First-principles data

Q: What does r2SCAN-D4//ωB97X-D3(BJ) give for the gas-phase ion-pair formation e⁻ + Ta(NEt)I3 → TaI3⁻ + NEt⁺ (rearranged) + e⁻ (remark: not checked against measurements; the double hybrid and the other functionals disagree)?
A: The thermodynamic energy threshold E_thr at 0 K is 11.12 eV.